Compound & Space group & System & Method & Remark & Result \\
\hline
gas-phase dissociation SnMe3(NSi2H6)⁻ → SnMe3 + NSi2H6⁻ & - & - & ωB97M-V//ωB97X-D3(BJ) & not checked against measurements; the ion is at best metastable & dissociation energy (T = 0 K) 0.78 eV \\
Ir 2-atom cluster on dimerized Si(100)-(2×1) carrying a single Cl on every dimer atom & - & most stable isomer identified, with any surface reaction & PBEsol & the same calculation in r2SCAN+rVV10 missed its lab check; an atom lies within the surface; may include a change of the surface itself; includes the cost of raising sunken adatoms to the surface; it reacts with the surface, and a lower structure may well be missing & cluster binding energy per atom vs. separated adatoms on the surface (positive = bound) 0.06 eV \\
hydrogenated amorphous silicon carbide (a-SiC:H, 42 at.% H, Si$_{40}$C$_{44}$H$_{60}$ cell) & - & reaction Si-Si + H2O → Si-OH + H-Si of one molecule with one Si-Si bond, one site selected for a low-lying transition state, d(Si–Si) = 2.4 Å, attacked Si with 3 C and 1 Si neighbors, leaving Si with 3 C and 1 Si, ∠ at the latter = 96°, 101° and 118° from this bond & r2SCAN on r2SCAN+rVV10 geometries & barely checked against measurements; the glass is a bond-switching model; other bonds change too; probably about 0.2 eV too low, to judge by coupled cluster on molecules & transition-state energy relative to the gas-phase molecule and pristine glass 1.47 eV; activation energy relative to the molecule's lowest-energy state next to the bond 1.71 eV \\
α-quartz SiO2 & P3221 & Al on Si's site next to interstitial Cu, charge +1, spin 1/2, about C1 symmetry, nucleus: O with 2 Si at 1.63 to 1.66 Å, 2.4 Å from the atom with the most spin & HSE06 & - & principal component of A(¹⁷O) with the smallest absolute value -5.83 MHz; ¹⁷O HFC principal value A$_{ii}$ (second largest in magnitude) -5.90 MHz; principal component of A(¹⁷O) with the largest absolute value -16.5 MHz; core-polarisation term of the isotropic ¹⁷O HFCC 2.35 MHz \\
gaseous Rh(O2CH) & - & name: (formato)rhodium & r2SCAN-D4//ωB97X-D3(BJ) & not checked against measurements; a ground state's spin is unsure & adiabatic electron affinity 1.17 eV; first VDE of the corresponding monoanion 1.53 eV \\
an isolated pair of neutral K and Zr atoms & - & lowest electronic state found, relative to the separate atoms & scalar-relativistic LDA & not checked against measurements & energy relative to the separated atoms at R = 1.2 Å 58.17 eV; energy relative to the separated atoms at R = 1.3 Å 39.38 eV; energy relative to the separated atoms at R = 1.4 Å 26.77 eV; energy relative to the separated atoms at R = 1.5 Å 17.96 eV; energy relative to the separated atoms at R = 1.6 Å 11.88 eV; energy relative to the separated atoms at R = 1.8 Å 4.877 eV \\
a-InGaZnO$_4$ cooled at a rate of 270 × 10¹² K/s & - & O atom (bonded to 3 Ga and 1 Zn; to 3 Ga without the defect; 3.78 Å from the defect) at interstitial H (charge -1; as a hydroxyl; nearest metals Zn at 2.1 Å, Ga at 2.3 Å, Ga at 2.5 Å, In at 2.9 Å and In at 3.2 Å) & r2SCAN & not checked against measurements; a learned potential made the glass; metals trap two of the electrons, and in HSE06 such forms are almost never as stable as charge +1; includes a lasting rearrangement of the glass; without the cell's charged background, about 0.2 eV higher per unit of positive charge; with the core hole its sign may differ & initial-state O 1s core-level shift (CLS) from the mean O binding energy in the defect-free film 0.28 eV; change in the atom's initial-state O 1s binding energy on introducing the defect 0.18 eV \\
gas-phase ion-pair formation e⁻ + tfac → CH3C(O)CHCO⁺ + CF3⁻ + e⁻ & - & parent molecule: the neutral radical of the trifluoroacetylacetonato ligand & r2SCAN-D4//ωB97X-D3(BJ) & not checked against measurements & thermodynamic threshold energy at 0 K 8.87 eV \\
dmpd adsorbed on Ru(0001) & - & dmpd: 2,4-dimethylpentadienyl & rev-vdW-DF2 & - & smallest bond length between C of the adsorbate and Ru of the surface 2.13 Å; smallest bond length between H of the adsorbate and Ru of the surface 2.01 Å; internal C-H bond length of the adsorbate 1.14 Å; longest C-C bond length in the adsorbate 1.51 Å \\
4-atom Bi cluster on the Mo(110) surface & - & before reaction with the surface & r2SCAN+rVV10 & this method missed its lab check; a much lower form may have been missed & energy of the heaped or upright form less the flat-lying form 5.62 eV \\
perovskite polymorph of BaTiO$_3$ & - & (001) film at +3% biaxial strain, space group Amm2 & DD-PBE0 on r2SCAN+rVV10 geometries & not checked against measurements & calculated band gap 4.07 eV \\
N on O's site in amorphous Ga-Zn oxide (Ga:Zn = 1:2) & - & at an O site originally bonded to Zn at 1.90 Å, Zn at 1.92 Å, Zn at 1.95 Å, Zn at 2.04 Å, Fermi level at the conduction band minimum, against ½N2 and ½O2 & HSE06 & a learned potential made the glass; not checked against measurements, and a related check on crystals missed; one site in one model & formation energy at charge +1 6.38 eV; formation energy at charge -1 3.64 eV \\
amorphous Ga-Zn oxide (Ga:Zn = 2:1) & - & O atom (bonded to 2 Ga and 1 Zn; 2.64 Å from the defect) at an O vacancy holding two H (charge 0; as two H on metals; the missing O was bonded to 3 Ga; nearest metals Ga at 1.9 Å, Ga at 2.0 Å, Ga at 2.4 Å, Ga at 3.3 Å and Ga at 3.4 Å) & r2SCAN & not checked against measurements; a learned potential made the glass; with the core hole its sign may differ & initial-state O 1s core-level shift (CLS) from the mean O binding energy in the defect-free film 0.01 eV; change in the atom's initial-state O 1s binding energy on introducing the defect -0.36 eV \\
Au$_4$Sc & I4/m & structure optimized with r2SCAN & HSE06 + Boltzmann transport with a constant relaxation time & the same calculation in r2SCAN missed its lab check on Hall coefficients for a constant mean free path; a component's sign depends on the scattering that is assumed & ordinary R$_H$ at 295 K (H ∥ a, low-field limit, negative if electron-like) 1.84 ×10⁻¹⁰ m³/C; low-field ordinary Hall coeff. (295 K, B ∥ c, n-type negative) -1.56 ×10⁻¹⁰ m³/C; ordinary Hall coefficient R$_0$ in the weak-field limit at 295 K, averaged over directions (negative for electron-like carriers) 0.706 ×10⁻¹⁰ m³/C \\
TiSi$_2$(101) & Fddd & C54-type with b < a < c, relaxed 1×1 slab of thickness 17.8 Å, cleaved between layers 1.03 Å apart, Si termination on both faces, Si site at a depth of 2.24 Å from the outermost atom & r2SCAN & - & outward relaxation relative to the bulk-terminated position -0.02 Å; lateral displacement relative to the bulk-terminated position 0.07 Å; Bader charge -0.69 e; minimum Si-Si distance 2.468 Å \\
gas-phase reaction AsH2(OH) → AsH + H2O & - & - & CCSD(T)//PBE0-D3(BJ) & not checked against measurements & enthalpy of reaction at 298 K 111.2 kJ mol⁻¹ \\